Task: estimate the r2SCAN+rVV10 result for Ta2PtTe6 (C2/m, no. 12).
Answer: perceptual lightness L* 66, CIE 1976 a* coordinate 2, CIELAB b* 0.00 and C* value in CIELAB color space 2

Task: estimate the r²SCAN result for Sr3Ga9Al2 (Immm, no. 71).
Answer: ε1 at 633 nm -3.2 and imaginary relative permittivity (2nk) at 633 nm 32

Q: What does r²SCAN give for Zr4AsP3 (R-3m)?
A: The interband contribution to ε2 at 3 eV is 12 and the interband contribution to ε2 at 5 eV is 9.7.

Q: What does r²SCAN give for YAg6In6 (Immm, no. 71)?
A: The indium 5p occupation number per atom is 2.3 and the occupied In 5p band center relative to the Fermi level is -3.20 eV.

Q: What does r²SCAN give for Cs3Al2H9 (P63/mmc)?
A: The ΔHf is -0.34 eV/atom.

Task: estimate the r2SCAN shifted to the HSE06 gap result for GeS2 (germanium disulphide) (I-42d, no. 122).
Answer: photon energy hν at the 1 per micron onset of direct absorption 3.94 eV, calculated energy difference ΔE (absorption onset minus band gap) 0.24 eV, photon energy hν at the 10 per micron onset of direct absorption 4.11 eV, α_dir(589 nm) 0.00 per μm and ideal solar cell efficiency for a 0.5 μm thick absorber with direct absorption only 0.1 %

Task: estimate the r²SCAN result for LaNi2Sb2 (C2/m, no. 12).
Answer: Ni NQCC (absolute value) 6.12 MHz, maximum nickel nuclear quadrupole resonance (NQR) frequency 3.39 MHz, main component Vzz of the EFG tensor at Sb 24.0 ×10²¹ V/m², electric field gradient asymmetry η at the antimony nucleus 0.05, Sb NQCC (absolute value) 316 MHz and maximum antimony nuclear quadrupole resonance (NQR) frequency 94.6 MHz

Task: estimate the HSE result for K2Ag2SnSe4 (P2/c, no. 13).
Answer: calculated smallest direct band-gap energy Eg,dir 1.79 eV, calculated band gap with SOC 1.74 eV and calculated minimum vertical band gap in the presence of SOC 1.74 eV
When K2Ag2SnSe4 (monoclinic) is measured, the band gap is 1.8 eV (single crystal).

Q: What does r2SCAN+rVV10 give for InCrSe3 (Cmc21)?
A: The bulk modulus B0 is 40 GPa.

Q: What does r²SCAN give for EuGa (C2/m, no. 12)?
A: The average Bader charge of Eu is 1.13 e and the average Bader charge of Ga is -1.13 e.

Task: estimate the r2SCAN + SOC result for C10H24N2O4 (C2/m, no. 12).
Answer: valence-band spin splitting Δv 0.00 meV, k-linear spin-splitting coefficient of the valence band 0.00 eV Å, spin-splitting energy ΔE (CB) 0.00 meV and conduction-band spin-splitting coefficient α 0.00 eV Å

Task: estimate the r²SCAN result for Cs5AuBr4 (I4/mmm, no. 139).
Answer: r2SCAN band gap without spin-orbit coupling 3.04 eV